1. 0.25 ML O(hcp)/Ru(0001)-(2×2), surface Ru atom (bonded to 9 Ru, and to O of the adsorbate; 1.2 Å below the adsorbate-free surface's top heavy atom) beside intact adsorbed CO2, θ = 0.99 nm⁻²: RPBE ΔSCF on r²SCAN+rVV10 geometries Ru 3d5/2 BE (vs. E_F, one-point calibration to experiment) 279.60 eV, Ru 3d5/2 binding energy shift relative to the substrate peak -0.39 eV
2. clean RuAl(110) surface, surface Ru atom (bonded to H, 6 Al and 4 Ru, and to Si of the adsorbate; 0.2 Å above the adsorbate-free surface's top heavy atom) beside intact adsorbed SiH3, θ = 1.00 nm⁻²: RPBE ΔSCF on r²SCAN+rVV10 geometries (remark: its lab check passed, but had no case like this; partly dissociated, with a bond stretched by over 18%; its calibration, in a metal, may not carry over; at best metastable, as a reacted form is lower) Ru 3d5/2 BE (vs. E_F, one-point calibration to experiment) 278.99 eV